PBEsol + Landauer transport predicts that the asymmetric 27.8° grain boundary (2 -8 7)/(-10 4 1) (Σ13) in fluorite NiSi2 (remark: the same calculation in r2SCAN missed its lab check on pure metals' clean boundaries; may not be converged) has an areal resistance of 3.45 fΩ m², a mean probability of electron backscattering into the (2 8̄ 7) grain for incidence from that grain of 67.3 %, a mean probability of electron backscattering into the (1̄0 4 1) grain for incidence from that grain of 65.9 % and a ballistic Landauer conductance per unit area of 0.1929 ×10¹⁵ S/m².
PBEsol + Landauer transport predicts that the symmetric tilt grain boundary (305)[010] of C11b-type MoSi₂ (remark: the same calculation in r2SCAN missed its lab check on pure metals' clean boundaries; a lower structure may exist; sensitive to the cell, as the crystal has few channels) has an areal resistance of 11.3 fΩ m², a 1 − T̄ (T̄ = mean electron transmission probability) of 62.7 % and a ballistic Landauer conductance per unit area of 0.05571 ×10¹⁵ S/m².
PBEsol + Landauer transport predicts that the bcc Mo(110) / 15.5 O atoms per nm² / hcp Ru(0001) junction (bottom-to-top order, 14:15 surface-cell match, maximum strain 1.4%, 11° twist between close-packed rows of successive crystals) (remark: the same calculation in r2SCAN missed its lab check on sharp joins of pure metals; an idealized interface; a lower structure may exist) has an areal resistance of 3.61 fΩ m², a R̄ (incident from bottom Mo) of 81.0 %, a mean electron reflection probability for incidence from the upper Ru of 86.0 % and a ballistic Landauer conductance per unit area of 0.2316 ×10¹⁵ S/m².
r2SCAN + Landauer transport gives the Al-terminated θ-CuAl2(110) / 3 atomic planes of Ta-terminated rock-salt TaN(111) / Al-terminated θ-CuAl2(110) junction (bottom-to-top order, 3:7:3 commensurate interface supercell (surface cells per layer), max. strain 2.1%, layer-to-layer twist of close-packed rows 17°, then 17°) (remark: this method missed its lab check on sharp joins of pure metals; an idealized interface; a layer is distorted or partly rebuilt; may not be converged) an areal resistance of 2.17 fΩ m², a 1 − T̄ (T̄ = mean electron transmission probability) of 66.0 % and a ballistic Landauer conductance per unit area of 0.3040 ×10¹⁵ S/m².
LDA + Landauer transport gives the Σ5 (201) twin boundary in B20 CoSi (remark: the same calculation in r2SCAN missed its lab check on pure metals' clean boundaries; sensitive to the cell, as the crystal has few channels; its magnetic state is unsure) an areal resistance of 35.0 fΩ m², a 1 − T̄ (T̄ = mean electron transmission probability) of 73.2 % and a ballistic Landauer conductance per unit area of 0.02095 ×10¹⁵ S/m².
r2SCAN + Landauer transport predicts that the asymmetric 61.9° grain boundary (1 -5 5)/(-7 -1 1) (Σ17) in bcc Mo (remark: this method missed its lab check; a form of nearly equal energy has another resistance) has an areal resistance of 0.952 fΩ m², a mean probability of electron backscattering into the (1 5̄ 5) grain for incidence from that grain of 52.1 %, a mean probability of electron backscattering into the (7̄ 1̄ 1) grain for incidence from that grain of 54.7 % and a ballistic Landauer conductance per unit area of 0.5606 ×10¹⁵ S/m².
PBEsol + Landauer transport predicts that the fcc Rh(111) / 12.4 Cl atoms per nm² / fcc Rh(111) junction (listed from the bottom up, close-packed rows parallel, the two leads twinned) (remark: the same calculation in r2SCAN missed its lab check on sharp joins of pure metals; an idealized interface) has an areal resistance of 37.3 fΩ m², a 1 − T̄ (T̄ = mean electron transmission probability) of 98.8 % and a ballistic Landauer conductance per unit area of 0.02647 ×10¹⁵ S/m².
r2SCAN + Landauer transport predicts that the Al/Al via interface, fcc (111) on both sides, with 3.2 O atoms/nm² at the interface (layers listed bottom to top, parallel close-packed rows, the two electrodes aligned) (remark: this method missed its lab check on sharp joins of pure metals; an idealized interface) has an areal resistance of 0.244 fΩ m², a 1 − T̄ (T̄ = mean electron transmission probability) of 25.5 % and a ballistic Landauer conductance per unit area of 1.044 ×10¹⁵ S/m².